Calculated properties

the gas-phase dissociation SiH2(NiPr2) → SiH2 + NiPr2 was studied in r2SCAN-D4//ωB97X-D3(BJ) (remark: not checked against measurements), where its bond dissociation energy D_0 equals 3.02 eV.